First-principles data

DFT-r2SCAN gives an ultrathin sheet of GaSe (uniaxial strain ε_xx = +1%, x ∥ shortest lattice vector) an ionization energy of 6.05 eV.

HSE06@PBE predicts that a sheet of As2Te3 has an ionization energy of 5.02 eV.

rSCAN predicts that an ultrathin sheet of AlIn4GaTe3Se3 (under an in-plane biaxial strain of -1.5%) (remark: doubtful) has an ionization energy of 5.83 eV.

LAK gives an ultrathin sheet of BiOI (uniaxial strain ε_xx = +3%, x ∥ shortest lattice vector) an ionization energy of 6.46 eV.

DFT-HSE06 gives an ultrathin sheet of AlN an ionization energy of 6.05 eV.

DFT (LDA) gives an ultrathin sheet of ordered W0.5Mo0.5Se0.5STe0.5 (remark: doubtful) an ionization energy of 6.17 eV.

DFT-r2SCAN predicts that a sheet of GeBiSbS4 (remark: doubtful) has an ionization energy of 6.23 eV.

DFT (LDA) predicts that an ultrathin sheet of GeSe has an ionization energy of 4.55 eV.

rVV10 predicts that an ultrathin sheet of In5GaSe6 (under an in-plane biaxial strain of +4.8%) has an ionization energy of 5.82 eV.

DFT (LDA) predicts that an ultrathin sheet of ordered InTe0.5Se0.25S0.25 (uniaxial strain ε_xx = +1.5%, x ∥ shortest lattice vector) (remark: doubtful) has an ionization energy of 5.52 eV.

DFT-PBE predicts that an ultrathin sheet of InSe (under an in-plane biaxial strain of +1.2%) has an ionization energy of 5.89 eV.

PBE+D3(BJ) gives an ultrathin sheet of Na2H6SnS6 an ionization energy of 5.61 eV.